First-principles data

[RPBE//r²SCAN+rVV10] α-cristobalite SiO2(101) with single silanols (one OH per surface Si) at 4.9 per nm², reaction O-AlCl2* + H → O-AlCl* + HCl (ligand's removal by a hydrogen atom; following O-H* + AlCl3 → O-AlCl2* + HCl; the grafted Al is bonded to one O and one OH of the surface), 1.63 nm² cell (remark: not checked against measurements): activation barrier (from the adsorbed state) = 0.71 eV, transition-state energy (relative to the separated reactants) = 0.79 eV, reverse barrier (from the adsorbed products) = 0.30 eV, overall barrier (largest rise from any state to a later one, desorption included) = 0.79 eV